DFT results

[DFT (r2SCAN)] interstitially incorporated La in amorphous Si3N4, mean over the most stable site of each cell (remark: not checked against measurements; a learned potential made the glass; the guest binds to a flaw of the glass in some cells; charge or spin leaves the guest in some cells): (1+/0) thermodynamic transition level above the valence band edge = 2.54 eV
[hybrid DFT (HSE06)] anatase titanium dioxide, F_{i} (remark: a lower state may be missing; the carriers may be the host's own; a charge may not be stable; the host's gap is unsure; the guest may have taken a host atom's site; this method missed its lab check): (3+/2+) thermodynamic transition level above the valence band edge = 0.49 eV, (3+/2+) thermodynamic transition level below the conduction band edge = 3.19 eV
[hybrid DFT (HSE06)] As2Se3 (C2/m), P on Se's site, on the 4i site with 3 As neighbours at a mean 2.64 Å (remark: this method missed its lab check): (1+/1−) thermodynamic transition level above the valence band edge = 0.22 eV, (1+/1−) thermodynamic transition level below the conduction band edge = 0.80 eV
[HISS] β-silicon nitride (P6_3/m, #176), Pt_{i}, spin magnetic moments of 0 and 1 μB in charge states 0 and -1, respectively (remark: one charge is never the lowest (negative U); this method missed its lab check): (0/1−) thermodynamic transition level above the valence band edge = 4.97 eV, (0/1−) thermodynamic transition level below the conduction band edge = 1.65 eV
[HISS] wurtzite ZnO, K incorporated on the Zn sublattice, net magnetization 1 μB (q = 0), 0 μB (q = -1) (remark: this method missed its lab check): (0/1−) thermodynamic transition level above the valence band edge = 0.85 eV, (0/1−) thermodynamic transition level below the conduction band edge = 2.61 eV
[DD-RSH-CAM] m-hafnium oxide, Ag_{Hf} (remark: less sure for a partly filled d or f shell): (1+/0) thermodynamic transition level above the valence band edge = 1.24 eV, (1+/0) thermodynamic transition level below the conduction band edge = 5.54 eV, (0/1−) thermodynamic transition level above the valence band edge = 1.52 eV, (0/1−) thermodynamic transition level below the conduction band edge = 5.27 eV, (1−/2−) thermodynamic transition level above the valence band edge = 2.42 eV, (1−/2−) thermodynamic transition level below the conduction band edge = 4.36 eV
[dielectric-dependent range-separated hybrid r2SCAN] 4% biaxially tensile-strained free-standing ML 2H-MoS2 containing one Nb_Mo defect (remark: a charge is only barely stable; such values missed their lab check): (1+/0) thermodynamic transition level above the valence band edge = 0.04 eV, (1+/0) thermodynamic transition level below the conduction band edge = 1.72 eV, ε(+1/0) vs. vacuum = -6.32 eV
[DFT (r2SCAN)] β-Ga2O3 (C2/m), C on O's site next to Ti on Ga's site, in its lowest form at each charge (remark: its two charges lie on unlike sites or axes; not checked against measurements): (1+/1−) thermodynamic transition level above the valence band edge = 2.32 eV, linear pressure coefficient of ε(+1/-1) − E_VBM = 12 meV/GPa, pressure derivative of the (+1/-1) level depth below the conduction-band minimum = 33 meV/GPa
[r2SCAN+rVV10 + SOC] interstitial vanadium inside the layer in free-standing monolayer 2H-MoTe2 (remark: such values missed their lab check): (1−/2−) thermodynamic transition level above the valence band edge = 1.62 eV, (1−/2−) thermodynamic transition level below the conduction band edge = -0.59 eV, ε(-1/-2) vs. vacuum = -3.32 eV
[rev-vdW-DF2] Mg on W's site in free-standing monolayer 2H-WSe2 (remark: such values missed their lab check): (1+/0) thermodynamic transition level above the valence band edge = -0.04 eV, (1+/0) thermodynamic transition level below the conduction band edge = 1.64 eV, ε(+1/0) vs. vacuum = -5.36 eV, (0/1−) thermodynamic transition level above the valence band edge = 0.79 eV, (0/1−) thermodynamic transition level below the conduction band edge = 0.80 eV, ε(0/-1) vs. vacuum = -4.52 eV
[hybrid DFT (HSE06)] Te_S in free-standing monolayer 1T-PtS2 (remark: the defect holds the carrier little better than the perfect sheet does; such values missed their lab check): (0/1−) thermodynamic transition level above the valence band edge = 2.86 eV, (0/1−) thermodynamic transition level below the conduction band edge = -0.17 eV, ε(0/-1) vs. vacuum = -4.16 eV
[DD-RSH-CAM + a hydrogenic model with r2SCAN's band mass] rhombohedral Sb2Te3 (R-3m), interstitial B (remark: an unsure finite-size correction; a lower state may be missing; spin-orbit coupling matters here, and is left out; this method missed its lab check): (1+/0) thermodynamic transition level above the valence band edge = 0.28 eV, (1+/0) thermodynamic transition level below the conduction band edge = 0.00 eV
[hybrid DFT (HSE06)] 2H-aluminum nitride, C_{Al} (remark: a charge may not be stable; the host's gap may be too narrow; this method missed its lab check): (1+/0) thermodynamic transition level above the valence band edge = 3.95 eV, (1+/0) thermodynamic transition level below the conduction band edge = 1.65 eV, (0/1−) thermodynamic transition level above the valence band edge = 4.03 eV, (0/1−) thermodynamic transition level below the conduction band edge = 1.57 eV
[hybrid DFT (HSE06)] Sn_Hf in free-standing monolayer 1T-HfSe2 (remark: a charge is only barely stable; such values missed their lab check): (1−/2−) thermodynamic transition level above the valence band edge = 1.34 eV, (1−/2−) thermodynamic transition level below the conduction band edge = 0.02 eV, ε(-1/-2) vs. vacuum = -4.79 eV
[r2SCAN+rVV10 + SOC] complex of Mo-site vanadium and a neighboring hydrogen adatom in freestanding single-layer 2H-MoSe2 (remark: the same atoms are lower as another defect; such values missed their lab check): (0/1−) thermodynamic transition level above the valence band edge = 1.54 eV, (0/1−) thermodynamic transition level below the conduction band edge = -0.08 eV, ε(0/-1) vs. vacuum = -3.94 eV
[DD-r2SCAN] zinc blende silicon carbide, Vac_{C}–Vac_{Si} pair, ground-state configuration in each charge state (remark: not checked against measurements): (1+/0) thermodynamic transition level above the valence band edge = 1.33 eV, linear pressure coefficient of ε(+1/0) − E_VBM = -11 meV/GPa, pressure derivative of the (+1/0) level depth below the conduction-band minimum = 9 meV/GPa
[G0W0 from r2SCAN + r2SCAN relaxation energies] ordered Hf0.5Zr0.5O2 (P-1, #2), B_{O}, ordered alloy, host site 2i (neighbors: 1 × Hf, 2 × Zr, 1 × O, ⟨d⟩ = 2.20 Å) (remark: the host's gap may be too narrow; not converged with the cell's size; not checked against measurements): (3+/1+) thermodynamic transition level above the valence band edge = 3.74 eV
[hybrid DFT (HSE06)] O_i defect in amorphous Ga-Zn oxide, cation ratio Ga:Zn = 1:1, at a site where it rests at charge 0 as a peroxide ion, with O bonded to Ga at 1.94 Å, Zn at 2.05 Å, Zn at 2.06 Å, and O bonded to Zn at 1.95 Å, Zn at 2.33 Å, Zn at 2.41 Å (remark: a learned potential made the glass; not checked against measurements, and a related check on crystals missed; one site in one model): (0/2−) thermodynamic transition level above the valence band edge = 1.25 eV
[G0W0 from r2SCAN + r2SCAN relaxation energies] zinc-blende GeSi (F-43m), Gd on Si's site (remark: not converged with the cell's size; a charge may not be stable; not checked against measurements; 4f levels left out): (1+/0) thermodynamic transition level above the valence band edge = 0.42 eV, (0/1−) thermodynamic transition level above the valence band edge = 0.50 eV
[r2SCAN with HSE06 band edges] disilicon dinitride oxide (Si2ON2) (Cmc2_1, #36), Cr_{i} (remark: a lower state may be missing; less sure for a partly filled d or f shell; an unsure finite-size correction; the host's gap may be too narrow): (2+/1+) thermodynamic transition level above the valence band edge = 2.16 eV, (2+/1+) thermodynamic transition level below the conduction band edge = 4.46 eV, (2−/3−) thermodynamic transition level above the valence band edge = 6.23 eV, (2−/3−) thermodynamic transition level below the conduction band edge = 0.39 eV
[DD-r2SCAN] corundum (alumina), F_{O}, ground-state configuration in each charge state (remark: not checked against measurements): (1+/1−) thermodynamic transition level above the valence band edge = 8.90 eV, linear pressure coefficient of ε(+1/-1) − E_VBM = 18 meV/GPa, pressure derivative of the (+1/-1) level depth below the conduction-band minimum = 32 meV/GPa
[r2SCAN+rVV10 + SOC] Ga adsorbed on free-standing single-layer GaTe (remark: such values missed their lab check): (1+/0) thermodynamic transition level above the valence band edge = 1.22 eV, (1+/0) thermodynamic transition level below the conduction band edge = 0.49 eV, ε(+1/0) vs. vacuum = -4.18 eV
[r2SCAN with HSE06 band edges] C (Fd-3m), Re on C's site (remark: not converged with the cell's size; spin-orbit coupling matters here, and is left out; less sure for a partly filled d or f shell; the host's gap may be too narrow): (0/1−) thermodynamic transition level above the valence band edge = 3.28 eV, (0/1−) thermodynamic transition level below the conduction band edge = 2.02 eV
[DD-PBE0 on r2SCAN geometries] an extra Mg atom in hydrogenated amorphous silicon, with 10% H, mean over cells' lowest sites (remark: not checked against measurements; a learned potential made the glass): (2+/0) thermodynamic transition level above the valence band edge = 0.35 eV